Computed values

## 4H-SiC [P63mc], As on Si's site next to vanadium (V, which isn't a vacancy) on Si's site, 4H polytype, charge +1, spin 1/2, on the hexagonal site of Si and the quasi-cubic site of Si, about Cs symmetry, nucleus: C with 2 Si at 1.90 Å, 1 As at 1.91 Å and 1 V at 2.02 Å, 2.02 Å from the atom with the most spin
HSE06 results
¹³C Fermi contact term a: -21.2 MHz
dipolar ¹³C hyperfine coupling constant T (A∥ = a_iso + 2T): 0.68 MHz
atomic spin population (Voronoi partitioning): -0.009 electrons
N_s↑ − N_s↓ in the atom's PAW sphere: -0.003 electrons
p-orbital spin population in the atom's PAW sphere: -0.019 electrons

## C [Fd-3m], Ge on C's site next to O on C's site, charge -1, spin 1/2, about C1 symmetry, nucleus: C with 4 C at 1.53 to 1.55 Å, 2.32 Å from the atom with the most spin
HSE06 results
¹³C Fermi contact term a: 23.7 MHz
dipolar ¹³C hyperfine coupling constant T (A∥ = a_iso + 2T): 2.18 MHz
atomic spin population (Voronoi partitioning): 0.020 electrons
N_s↑ − N_s↓ in the atom's PAW sphere: 0.003 electrons
p-orbital spin population in the atom's PAW sphere: 0.009 electrons